According to r2SCAN+rVV10, Ga₂TeSe [P-6m2] (P-6m2-ordered, unlike-pair fraction 5%) (remark: doubtful: it includes the strain energy of another functional's geometry) has a total energy minus that of the P-6m2 configuration in which 30% of pairs are unlike of 0.069 meV atom⁻¹.
At the PBE level, a sheet of Bi2InSbTe6 shows a mh* (harmonic average over directions) of 0.564 mₑ.
According to r²SCAN, Pt₂NiCuAl₄ [Amm2] ([001]–[010] shear strain: +4.5%) has an electronic density of states near the Fermi level (within about 0.2 eV) of 0.270 states/eV per atom.
At the rev-vdW-DF2 level, PbSiCSn [R3m] shows a formation enthalpy of 0.4 eV/atom.
At the LDA level, CdMg3S3Te [P3m1] shows an average electron effective mass of 0.18 mₑ.
According to GW (G0W0@PBE), LaAgOS (lanthanum silver oxysulfide) [P3m1] ([1-100]–[0001] shear strain: +6.75%) has a calculated smallest valence-to-conduction band gap at the same k-point of 0.906 eV.
At the PET-OMat-S (machine-learned potential) level, Fe3Ni5Zn2 [P4/mmm] (-0.75% biaxial strain in the (001) plane) shows a strain-induced change in total energy of 0.669 meV atom⁻¹ and a ⟨σ∥⟩ (tension positive) of -1.253 GPa.
According to LDA, Cd₃F₂Br₄ [I4/mmm] (remark: doubtful; without LO-TO splitting) has an ω_max(Γ) of 517 cm⁻¹.